Simulation summary

HSE06 on r2SCAN geometries predicts that an O atom (bonded to 1 In, 1 Ga and 1 Zn; 2.62 Å from the defect) at an O vacancy (charge +2; the missing O was bonded to 3 In; nearest metals In at 2.3 Å, In at 2.6 Å, In at 2.7 Å, Ga at 2.8 Å and Ga at 3.1 Å) in amorphous InGaZnO4 (cooled at 3 K/ps) (remark: such values missed their lab check; a learned potential made the glass) has a ¹⁷O quadrupolar coupling constant C_Q of 4.81 MHz.